r2SCAN + T-matrix and Boltzmann transport run on carbon [Fd-3m], substitutional Te (TeC), charge state +1, 1 unpaired electron, free-carrier scattering neglected, defect concentration 1 × 10²⁰ cm⁻³ (remark: this method missed its lab check on dopants that give free carriers; leaves out scattering by the defect's spin or reorientation) finished: mode-averaged phonon-defect scattering rate at ν = 4 THz = 31 ns⁻¹, mode-averaged phonon-defect scattering rate at ν = 6 THz = 770 ns⁻¹, mode-averaged phonon-defect scattering rate at ν = 8 THz = 160 ns⁻¹, mode-averaged phonon-defect scattering rate at ν = 12 THz = 130 ns⁻¹, mode-averaged phonon-defect scattering rate at ν = 16 THz = 160 ns⁻¹, mode-averaged phonon-defect scattering rate at ν = 24 THz = 140 ns⁻¹
PBEsol (partly with r2SCAN force constants) + T-matrix and Boltzmann transport run on zinc telluride, H at the Te position (HTe), charge state +1, off-site H (interstitial–vacancy-like), free-carrier scattering neglected, defect concentration 1×10²⁰ cm⁻³ (remark: the same calculation in r2SCAN missed its lab check on dopants that give free carriers; the defect's scattering is probably a little low) finished: mode-averaged phonon-defect scattering rate at ν = 0.5 THz = 0.84 ns⁻¹, mode-averaged phonon-defect scattering rate at ν = 1 THz = 30 ns⁻¹, mode-averaged phonon-defect scattering rate at ν = 1.5 THz = 72 ns⁻¹, mode-averaged phonon-defect scattering rate at ν = 2 THz = 79 ns⁻¹